W2Mo3 (space group I4/mmm) | DFT-r2SCAN | elastic constant C11 519 GPa | elastic constant C12 180 GPa | elastic constant C13 178 GPa | elastic constant C33 520 GPa | elastic constant C44 124 GPa | elastic constant C66 124 GPa
Y₂Ni₂Si (space group C2/c) | DFT-r2SCAN | intensity reflection coefficient at 450 nm 49 % | intensity reflection coefficient at 550 nm 49 % | intensity reflection coefficient at 633 nm 55 % | intensity reflection coefficient at 650 nm 56 %
VNi14As (space group P4/mmm) | DFT-r2SCAN | magnitude of the As quadrupole coupling constant 5.60 MHz | highest ν_NQR(As) 2.80 MHz
Ca₃(SeO₄)(TeO₃)₂ (space group P2₁) | DFT-r2SCAN | computed energy band gap 4.27 eV
Cs₃(B₁₂H₁₂)I (space group R3̄m) | DFT-r2SCAN | electron mass m* in the basal (ab) plane 0.40 m0 | c-axis electron effective mass 0.53 m0
C₁₂H₈MnN₈ (space group P2₁) | r²SCAN+rVV10 | formation energy per atom 0.03 eV per atom
Ti5VZn2 (space group I4/mmm) | DFT-r2SCAN | nearest-neighbour spacing d(Ti–Ti) 2.74 Å | minimum Ti–V interatomic distance 2.74 Å | nearest-neighbour spacing d(Zn–Zn) 2.74 Å
Sr3MgZn2 (space group P4/mmm) | DFT-r2SCAN | CIE L* 82 | CIELAB a* 0.00 | CIE 1976 b* coordinate 1 | C* 1